DFT results

When Mg2NiO4(110) surface [Imma, orthorhombic] (terminated by a half-occupied layer of Mg over MgNiO4, from the bulk band edges) is calculated with r²SCAN+U, the electron affinity (EA) is 4.8 eV.
We ran HSE06 on a missing oxygen atom (VO) in inverse spinel Mg2SnO4 [Imma, orthorhombic] (site 8h at 0 0.02 0.24) (remark: further charges may be stable) and found that its transition level ε(+1/+2) measured from the VBM is 2.55 eV, its transition level ε(+1/+2) measured down from the CBM is 1.92 eV, its transition level ε(0/+1) measured from the VBM is 2.79 eV and its donor ionization energy (0/+1) is 1.68 eV.
We ran r²SCAN on Ca2PdPtSn4(100) surface [Amm2, orthorhombic] (terminated by a half-occupied layer of CaPd over Sn) and found that its E_surf is 0.9 J m⁻².
We ran r²SCAN+rVV10 with HSE06 band edges on Li on Mg's site in AgMg2InSe4 [I-42m] (remark: further charges may be stable) and found that its unpaired electron number in the q = 0 state is 1 and its unpaired electron number in the q = -1 state is 0.00.
When a substitutional zinc impurity at the aluminum site (ZnAl) in wurtzite AlN is calculated with r²SCAN with HSE06 band edges (remark: further charges may be stable), the unpaired electron number in the q = 0 state is 1 and the unpaired electron number in the q = -1 state is 0.00.
We ran HSE06 on LiPaBr4 [C2/m, monoclinic] and found that its computed E_g (monolayer) is 0.92 eV.
We ran r²SCAN on the S–Se exchange defect in Zn8Se7S [F-43m, cubic] (charge: 0) and found that its energy cost of swapping two nearby atoms is -0.06 eV.
We ran r²SCAN on a fluorine–vacancy defect pair (FO–VSc) in cubic Sc2O3 (remark: the host may rearrange around F_O–v_Sc(+1)) and found that its metastable transition level ε(0/+1) measured from the VBM is 1.02 eV.
When Li on Sr's site in SrCaSi [Pnma] is calculated with DD-RSH-CAM, the acceptor ionization energy (-1/0) is 0.01 eV and the transition level ε(-1/0) measured down from the CBM is 0.79 eV.
When a missing arsenic atom (VAs) in NbO(AsO4) [P4/n, tetragonal] is calculated with r²SCAN with HSE06 band edges (remark: further charges may be stable), the unpaired electron number in the q = +3 state is 0.00, the unpaired electron number in the q = +2 state is 1, the unpaired electron number in the q = 0 state is 1, the unpaired electron number in the q = -1 state is 2, the unpaired electron number in the q = -2 state is 1 and the unpaired electron number in the q = -3 state is 0.00.
We ran r²SCAN on Zr2Ni12P7 [P-6, hexagonal] and found that its computed E_g is 0.0 eV.
When a zirconium–vacancy defect pair (ZrY–VO) in cubic Y2O3 [Ia-3, cubic] is calculated with r²SCAN, the pairing energy for Zr_Y^• + v_O^•• → (Zr_Y–v_O)^••• (energy released on pairing) is -0.47 eV, the pairing energy for Zr_Y^• + v_O^• → (Zr_Y–v_O)^•• (energy released on pairing) is -0.28 eV, the pairing energy for Zr_Y^• + v_O^× → (Zr_Y–v_O)^• (energy released on pairing) is 0.18 eV, the pairing energy for Zr_Y^× + v_O^× → (Zr_Y–v_O)^× (energy released on pairing) is 0.37 eV, the pairing energy for Zr_Y′ + v_O^× → (Zr_Y–v_O)′ (energy released on pairing) is 0.41 eV and the pairing energy for Zr_Y′ + v_O′ → (Zr_Y–v_O)′′ (energy released on pairing) is 0.18 eV.
When the (10-10) surface of NaBaPdH3 [P63/mmc] (ending in half a plane of Na over 2 H) is calculated with r²SCAN, the computed surface band gap is 1.62 eV.
We ran r²SCAN+rVV10 on InSb2S4F(20-1) surface [C2/m, monoclinic] (terminated by S over Sb) and found that its E_surf is 0.3 J m⁻².
When Sr2Sb2O2Se3 [C2/m] is calculated with r²SCAN, the minimum Sb–O interatomic distance is 1.96 Å, the minimum Sr–O interatomic distance is 2.48 Å and the minimum Sb–Se interatomic distance is 2.83 Å.
When CsCl-type ScCo(110) surface (terminated by ScCo over ScCo) is calculated with r²SCAN, the directionally averaged tensile surface stress is 0.8 N/m.